- calcium tin sulfide (CaSnS2) [P4/mmm]: B3PW91 volume 24 Å3/atom
- IrNiO4 [P2/c], (001) surface, 5.0 Å film: r2SCAN surface formation energy 1.2 J/m2
- Sc4ZrCu intermetallic [P4/mmm]: mTASK average DOS within approximately ±0.4 eV of the Fermi level 0.960 states/eV per atom
- In5GaTeSe5 [P3m1]: r2SCAN+rVV10 computed widest gap in the density of states around EF 0.571 eV, computed energy gap between occupied and unoccupied states 0.571 eV